Simulation summary

According to DFT-LDA, cubic AlF3 (-1% biaxial strain in the (001) plane) has a theoretical minimum vertical band gap of 8.562 eV. As measured, unstrained AlF3 (R-3c) has a band gap of 11.0 eV (approximate value).
According to GLLB-SC, Cl2 Mg1 (space group P4_2/mnm, tetragonal) has a theoretical minimum vertical band gap of 8.324 eV. Measurements on Cl2 Mg1 (R-3m) find a band gap of 9.2 eV.
At the GLLB-SC level, ordered Hf0.5Ti0.5O2 (space group C2, monoclinic) (+2% biaxial strain in the (001) plane, other dimensions held) shows a theoretical minimum vertical band gap of 5.191 eV.
At the HSE06@PBE level, La1 Li1 O6 Sn2 (space group I-42m, tetragonal) shows a theoretical minimum vertical band gap of 3.445 eV.